First-principles data

Formula; System; Functional; Remark; Result
amorphous HfO2 surface bearing 6.7 OH groups per nm²; "reaction O-H* + LaCp3 → O-La(C5H5)2* + CpH (LaCp3 = tris(cyclopentadienyl)lanthanum) at a full inhibitor layer of aniline (bound by aniline + OH* → C6H6N* + H2O; 4.2 per nm²), less one molecule per cell,, 1.19 nm² cell, gas at 10 Pa"; transition-state theory on ωB97M-V//r2SCAN+rVV10; "not checked against measurements; a surface atom is drawn up, over an unknown barrier; an unconfirmed saddle; one patch of a glass that a learned potential made; with estimated vibrations"; log10 of the rate constant of the reaction from the adsorbed state in s⁻¹ (250 °C) -9.4
amorphous SiO2 surface bearing 4.1 OH groups per nm²; "reaction O-[C10H23Si]* + MoO2Cl2 → O-MoOCl2(O[C10H23Si])* at a full inhibitor layer of (dimethylamino)dimethyl(octyl)silane (bound by SiMe2(nOct)(NMe2) + H* → SiC10H23* + C2H7N; 2.8 per nm²), less one molecule per cell,, 1.45 nm² cell, gas at 10 Pa"; transition-state theory on HSE06-D3(BJ)//r2SCAN+rVV10; "not checked against measurements; one patch of a glass that a learned potential made; the reference layer relaxed to a lower form; the slab has a lower form; with estimated vibrations"; log10 of the rate constant of the reaction from the adsorbed state in s⁻¹ (400 °C) -1.4